clean Mo(110) surface, surface Mo atom (bonded to H and 10 Mo, and to C of the adsorbate; level with the adsorbate-free surface's top heavy atom) beside intact adsorbed CoCp2, adsorbed at an areal density of 0.89/nm²
functional: r²SCAN+rVV10
remark: partly dissociated, with a bond stretched by over 18%
bond length d(Mo-H): 1.95 Å
smallest bond length d(Mo–Mo): 2.67 Å
length of the longest molybdenum–molybdenum bond: 3.15 Å
d(Mo–C_ads): 2.25 Å